First-principles data

compound; symmetry; case; functional; result
NaGaSnS4; I-4; -; mBEEF; direction-averaged hole mass m_h (harmonic mean) 0.996 m0
BaCu4As2; R-3m; -; DFT-r2SCAN; E_form -0.40 eV/atom
RbCl2F; P4/mmm; [100] axis strained uniaxially by +0.5%; DFT-HSE06; "lattice constant c 7.006 Å; crystal density 2.600 g/cm³; average nearest-neighbor distance 2.343 Å; shortest Cl nearest-neighbour distance 2.029 Å; largest Cl–ligand distance in the first coordination shell 2.029 Å; mean transverse strain ε_trans -0.102 %"
ordered Sc0.5In0.5N; R3m; ε = +1.5% along [0001], all other strain components zero; DFT-r2SCAN; computed energy gap 1.53 eV
ordered NiGa0.5Al0.5; P4/mmm; -; rSCAN; volume per atom 11.8 Å³ per atom
SrZnAsI; R-3m; -; r²SCAN+D3(BJ); direction-averaged hole mass m_h (harmonic mean) 0.311 m0
K2CdCl4; C2/m; -; PET-OMAD-S (machine-learned potential); volume per atom 26.7 Å³ per atom
CePdBi; P63/mmc; at the lattice parameters of CePdSb; PBEsol+SOC; "density of electronic states g(E) within roughly 0.2 eV on either side of the Fermi level 2.758 states/eV per atom; largest atomic spin magnetic moment 0.794 μ_B; maximum absolute local orbital moment 0.631 μ_B"